DFT results

formula, symmetry, case, method, remark, result
4H-SiC, P63mc, "Si on C's site next to vanadium (V, which isn't a vacancy) on Si's site, 4H polytype, charge +3, Cs symmetry", DFT (r2SCAN), -, smallest bond length r(Si–C) at the defect centre 1.765 angstrom; net spin magnetic moment 0 μB
"heavily cadmium-doped GaP (F-43m, 1.5×10²¹ dopant atoms/cm³ on 6.25% of the gallium sites)", -, "neutral dopants arranged periodically, fixed undoped r2SCAN cell, without spin-orbit interaction", TASK on r²SCAN geometries, the same calculation in HSE06 missed its lab check, "optical effective mass m*_opt (undoped host, rigid bands, same hole concentration) 0.461 mₑ; unscreened intraband plasma energy ħω_p of the dopant-free host with the Fermi level rigidly shifted to the same hole density 2.15 eV"
amorphous In-Ga-Zn-O (In:Ga:Zn = 3:2:1), -, "In atom (bonded to 6 O; 3.48 Å from the defect) at interstitial H (charge -1; as a hydroxyl; nearest metals Ga at 2.6 Å, Ga at 2.6 Å, In at 2.6 Å, Ga at 2.6 Å and In at 2.7 Å)", DFT (r2SCAN), "such values missed their lab check, which had only other elements; a learned potential made the glass; it may ionize in a larger cell; metals trap two of the electrons, and in HSE06 such forms are almost never as stable as charge +1", QCC C_Q for In-115 152 MHz; asymmetry parameter η of the electric field gradient tensor 0.10
Ti(N(CH3)2)4 adsorbed on Si-terminated C54-TiSi2(111) precovered with 5.5 I per nm², -, 1.82 nm² cell, rev-vdW-DF2, this method missed its lab check on clean surfaces, chemisorption or physisorption energy (negative if bound) -0.73 eV
a-Ga-Zn-O (cation ratio Ga:Zn = 1:2), -, "O atom (bonded to 1 Ga and 3 Zn; 3.89 Å from the defect) at an O vacancy (charge +2; the missing O was bonded to 2 Ga and 2 Zn; nearest metals Zn at 2.1 Å, Ga at 2.2 Å, Ga at 2.5 Å, Zn at 2.6 Å and Zn at 3.1 Å)", DFT (r2SCAN), "not checked against measurements; a learned potential made the glass; includes a lasting rearrangement of the glass; without the cell's charged background, about 0.2 eV higher per unit of positive charge; with the core hole its sign may differ", initial-state O 1s core-level binding energy shift relative to the O average in the defect-free film 0.06 eV; initial-state O 1s core-level binding energy shift relative to the same atom in the defect-free structure -0.13 eV
α-cristobalite SiO2(101) surface with 4.9 single silanol groups per nm², -, "surface O atom (bonded to Si, and to Co of the adsorbate; 0.3 Å below the adsorbate-free surface's top heavy atom) beside the adsorbed product of the step O-Co(C5H5)* + H2S → O-Co(SH)* + CpH (earlier: CoCp2 binds at O-H and loses Cp as CpH), coverage = 0.61/nm2", r²SCAN+rVV10, the product may have lower forms, O-Si bond distance 1.59 angstrom; distance from surface O to the bonded Co atom of the adsorbate 1.83 angstrom
reaction TaHCp2* → TaCp2* + H* on N-terminated ε-TaN(10-11), -, -, rev-vdW-DF2, "this method puts whole depositions too far uphill; an adsorbate's ring lies on the surface, and has nearly left its metal", reaction energy with each species adsorbed separately -0.60 eV
the reaction SiI* + H* → HI* + Si* on Si-terminated NiSi2(111) precovered with 15.6 Si per nm², -, 1.15 nm² cell, r²SCAN+rVV10//rev-vdW-DF2, "the same calculation in rev-vdW-DF2 missed its lab check on clean surfaces' barriers; an adsorbed state may be short-lived; the surface itself rearranges; no saddle, and the path may rise further", energy of the highest point on the proposed reaction path with respect to the isolated adsorbed products 0.32 eV
B substituting for Si at the Σ9 (221)[1-10] symmetric tilt grain boundary in diamond-cubic Si, -, "substituting for Si 1.6 Å from the boundary plane, charge -1, one solute atom per 1.33 nm²", DFT (r2SCAN), not checked against measurements; no finite-size charge correction, energy change on moving the solute from a substitutional site in bulk Si to the segregation site -0.17 eV
SiH3(NiPr2) adsorbed on GaN(0001) with NH2 on 3/4 of the top Ga atoms and NH3 on the remaining 1/4, -, molecularly adsorbed at 0.95 per nm², r²SCAN+rVV10, the slab has an unscreened polarization field, E_def(surface) 0.00 eV; deformation energy of the adsorbate 0.01 eV; interaction energy between the deformed adsorbate and the deformed surface -0.56 eV; nonlocal correlation contribution to the adsorption energy (dispersion) -0.40 eV
"silicon oxycarbide (amorphous, 9 at% C, 0 at% H, model formula Si42C10O64)", -, "reaction Si-C + H2S → Si-SH + H-C of one molecule with one Si-C bond, one representative site: d(Si–C) = 1.88 Å, attacked Si neighbors 2 O + 2 C, leaving C neighbors 4 Si, ∠Si–C–Si = 87°, 109°, 139° from this bond", rev-vdW-DF2 on r²SCAN+rVV10 geometries, the same calculation in r2SCAN+rVV10 missed its lab check on reaction energies; the glass is a bond-switching model, overall reaction energy from the free gas molecule and guest-free glass to the product (negative if downhill) 1.16 eV
Nb-N bond breaking by aqueous HF etchant on surface-oxidized Nb nitride (surface cluster model NbO(OH)2-NHNbO(OH)2), -, "with 3 extra explicit water molecules and 1 M etchant, route where the new group first attaches to the metal", PBE0-D3(BJ)/SMD//B3LYP-D4, "this method missed its lab check; the metal has fewer neighbors than in many solids, so may react far more easily than its film; the metal may hold too few waters; ωB97M-V's barriers on metals are below measured ones; forms with a further bridge, which can be much lower, were left out", Δ‡G at 25 °C (greatest increase from the reactants or any preceding local minimum) 27.2 kJ/mol; decadic logarithm of the Eyring–Polanyi rate per bond in s⁻¹ at 25 °C with etchant at 1 mol dm⁻³ 8.0